At the DFT (LDA) level, Ta$_2$N$_2$PCl [Pc] shows a density of states within about 0.4 eV of the Fermi level of 0.280 states/eV per atom.
At the DFT-PBE level, ScInN2 [P4/nmm] shows a bulk modulus of 177 GPa.
According to vdW-DF-C09, Li5AgCl6 [C2/m] has a mean electron effective mass of 0.55 electron masses.
At the DFT-PBEsol level, NbTi$_2$Al$_6$ intermetallic [C222] shows a volume of 16.5 Å³ per atom.
According to DFT (LDA), HfWTi$_2$Si$_4$ (hafnium tungsten titanium silicide) [Pm] has a density of states within about 0.2 eV of the Fermi level of 0.535 states/eV per atom.
At the DFT-PBE level, K$_2$PdC$_2$ (potassium palladium carbide) [P$\bar{3}$m1] (+2.4% strain along the [0001] axis, no transverse cell relaxation) shows a lowest optical phonon at the zone centre (negative if imaginary) of 52.71 cm⁻¹.
At the DFT (LDA) level, NbW2MoSe8 [P3m1] (-3.6% biaxial strain in the (0001) plane) shows a density of states within about 0.4 eV of the Fermi level of 0.265 states/eV per atom.
At the DFT-r2SCAN level, NiPdSi$_2$ (nickel palladium silicide) [P2$_1$] (+1.5% (100) biaxial strain) shows a density of states within about 0.2 eV of the Fermi level of 0.245 states/eV per atom, an energy relative to the unstrained cell of 2.643 meV/atom and a mean in-plane stress, positive in tension of 2.153 GPa.
According to DFT (LDA), orthorhombic Ti3MoCN3 [Amm2] (-3% (001) biaxial strain, out-of-plane dimension fixed) has a calculated band gap of 0.00 eV.
At the DFT (LDA) level, NaC [I41/acd] shows an elastic constant C33 of 65.27 GPa, an elastic constant C44 of 14.81 GPa, a Poisson's ratio (Hill average) of 0.295, a longitudinal speed of sound in a polycrystal of 5.898 km/s, a transverse speed of sound in a polycrystal of 3.179 km/s and an elastic Debye temperature of 414.5 K.
At the AM05 level, IrRhAl [Pmmm] shows a mean Fermi velocity of 3.982 10⁵ m/s.
At the rVV10 level, W2MoS6 [P3m1] shows a volume of 18.5 Å³ per atom.
At the DFT-PBE level, RbLiTa$_2$O$_6$ (rubidium lithium tantalum oxide) [Amm2] (-1% (001) biaxial strain) shows an energy relative to the unstrained cell of 2.960 meV/atom and a mean in-plane stress, positive in tension of -3.426 GPa.
According to DFT-PBEsol, Lu$_2$O$_3$ (lutetium oxide) [P$\bar{3}$m1] (in the La$_2$O$_3$ lattice) has an elastic constant C11 of 91.61 GPa, an elastic constant C12 of 13.32 GPa, an elastic constant C13 of 10.57 GPa, an elastic constant C33 of 95.15 GPa and an elastic constant C44 of 6.33 GPa.
At the GW (G0W0@PBE) level, zinc-blende SiGe [F$\bar{4}$3m] (-2.25% (001) biaxial strain, out-of-plane dimension fixed) shows a calculated band gap of 0.85 eV. In the lab, Si0.5Ge0.5 (alloy, amorphous) shows an optical gap of 1.43 eV (film, hydrogenated a-Si,Ge:H, about 50 at.% Ge, magnetron sputtered, Tauc plot).
At the MACE-MPA-0 (machine-learned potential) level, a sheet of GeCrTe3 (+2.4% biaxial strain in its plane) shows an energy relative to the unstrained cell of 9.471 meV/atom and a mean in-plane stress, positive in tension of 1.435 N/m.
According to SevenNet-l3i5 (machine-learned potential), NiAgCu$_4$ intermetallic [Pm] has a bulk modulus of 134 GPa.
According to DFT-PBE, double perovskite Cs$_2$AgAsCl$_6$ (remark: without LO-TO splitting) has a highest zone-center phonon frequency of 249 cm⁻¹.
According to DFT-PBEsol, HfNb5C3N3 [Cm] has a formation energy of -1.04 eV per atom.
According to PBE+SOC, ZrTiCu2 [Pmma] has a density of states at the Fermi level of 1.045 states/eV per atom.
At the DFT-PBE level, WSO$_6$ [P4/mmm] shows a density of 5.210 g/cm³, a mean distance to the nearest neighbour of 1.781 Å, a lattice constant a of 3.744 Å, a lattice constant c of 7.093 Å and a mean distance from the S site to its 6 nearest neighbours of 1.791 Å.
At the PBEsol+D3 level, LiCu$_3$Al$_4$O$_8$ (lithium copper aluminum oxide) [C2] (-1.5% (010) biaxial strain) shows a calculated smallest direct gap of 1.427 eV.
According to DFT-PBEsol, TiTaSiGe [Pmm2] (+2% uniaxial strain along [010], other dimensions held) has a density of states within about 0.2 eV of the Fermi level of 0.513 states/eV per atom, an energy relative to the unstrained cell of 4.524 meV/atom and a uniaxial stress, positive in tension of 4.848 GPa.
At the DFT-PBEsol level, CrMn$_2$Ni$_3$P$_3$ (chromium manganese nickel phosphide) [Amm2] (-3% (010) biaxial strain) shows a net magnetic moment of 0.74 μB per atom.